Calculated properties

compound, system, method, remark, "change in vacuum level on surface modification, aligned to the potential in the slab interior [eV]"
"4H-SiC(000-1) with one H per top C atom, after an uptake of 3.1 HCl nm⁻²", 0.98 nm² cell, r²SCAN+rVV10, "a rebuilt layer, which a real surface needn't reach; on the hexagonally stacked one of this polytype's two terraces; this method missed its lab check on level shifts", 0.89